First-principles data

monoclinic caesium metaarsenite (Cc); r²SCAN+rVV10; electric field gradient V_zz at the As site -33.03 10²¹ V/m²; field-gradient asymmetry (V_xx − V_yy)/V_zz at the As nucleus 0.39; ⁷⁵As NQR frequency 127.4 MHz; ⁷⁵As quadrupolar coupling constant C_Q 248.4 MHz
monoclinic K3Al2As3 (P2_1/m); r²SCAN+rVV10; electric field gradient V_zz at the As site -8.96 10²¹ V/m²; field-gradient asymmetry (V_xx − V_yy)/V_zz at the As nucleus 0.10; ⁷⁵As NQR frequency 33.75 MHz; ⁷⁵As quadrupolar coupling constant C_Q 67.39 MHz